Computed values

the Σ59 (553)[1-10] symmetric tilt grain boundary in rock-salt HfN was studied in PBEsol + Landauer transport (remark: the same calculation in r2SCAN missed its lab check on pure metals' clean boundaries; a lower structure may exist; may depend on the cell's size), where its specific resistance equals 3.12 fΩ m², its mean reflection coefficient for electrons equals 78.7 % and its Landauer conductance per unit cross-sectional area equals 0.2520 ×10¹⁵ S/m².

A Ga atom (bonded to 4 O; 2.30 Å from the defect) at an O vacancy holding two H (charge +2; as one H on metal and a hydroxyl; the missing O was bonded to 3 In; nearest metals In at 2.0 Å, In at 2.1 Å, In at 2.3 Å, Zn at 3.1 Å and In at 3.2 Å) in InGaZnO4 in the amorphous phase was studied in r²SCAN (remark: such values missed their lab check; a learned potential made the glass), where its gallium-71 quadrupolar coupling C_Q equals 16.4 MHz and its electric field gradient asymmetry parameter equals 0.87.